With DFT (PBEsol), we obtain for the band of the bend of SiH bonded to Ge and two Si (2 modes per cell) at the reacting site before the step SiH2Cl2(g) → SiH2Cl* + Cl* (at two bonded surface atoms (bare Ge and bare Ge)) on otherwise hydrogen-covered silicon (110) face (simulation cell of 1.3 nm²) (remark: not checked against measurements) an infrared intensity (per cell, field normal to the surface) of 1.0 km/mol.

Calculations on the band of the bend of OH bonded to Si (mixed with the Si-O stretch of OH bonded to Si; the higher in wavenumber of 2 such; one mode per cell) at the reacting site after the step O-H* + SiH2I2 → O-SiH2I* + HI on α-cristobalite SiO2(101) with 4.9 single silanols per nm² (1.6 nm² cell) with r2SCAN+rVV10 (remark: not checked against measurements; the product may have lower forms) yield an infrared intensity (per cell, field normal to the surface) of 170 km/mol.